First-principles data

HSE06 predicts that Mg_{Hf}-Cu_{i} in monoclinic HfO2 (charge 0, spin 1/2, about C1 symmetry, nucleus: O with 1 Cu at 1.95 Å and 3 Hf at 2.14 to 2.22 Å, 1.95 Å from the atom with the most spin) has a smallest-magnitude principal value of the ¹⁷O hyperfine tensor of -25.4 MHz, a ¹⁷O HFC principal value Aii (second largest in magnitude) of -25.5 MHz, a ¹⁷O principal hyperfine coupling constant (largest in magnitude) of -69.7 MHz and a core correction A1c to the ¹⁷O Fermi-contact hyperfine coupling of 11.6 MHz.